Simulation summary

the reaction Ta(NH)I5* → TaI5* + NH* on N-terminated ε-TaN(10-11); harmonic transition-state theory on rev-vdW-DF2 (remark: this method missed its lab check on barriers; a pose with a barely broken bond is lower; the path may rise further; the barrier may be far too high, as the path may not begin at the reactant's lowest pose; only an estimate, as no saddle converged; a reactant or product has no intact minimum); log10 of the rate constant of the forward reaction in s⁻¹ at 200 °C 10.2; log10 of the rate constant of the forward reaction in s⁻¹ at 300 °C 10.8; log10 of the rate constant of the forward reaction in s⁻¹ at 400 °C 11.1
splitting of the germanium–hydrogen bond of Ge(SiH3)2(OH)–H (a cluster mimicking SiGe) by the HF2⁻ anion in water, 3 additional explicit H₂O, etchant at 1 mol L⁻¹, alternative pathway (associative) rather than the lowest found; r2SCAN-D4/SMD//B3LYP-D4 (remark: this method missed its lab check; rough, as a constrained structure stands in for a saddle; ωB97M-V's barriers for Ge and SiGe are far above those from measured etch rates); Δ‡G at 25 °C (greatest increase from the reactants or any preceding local minimum) 95.2 kJ/mol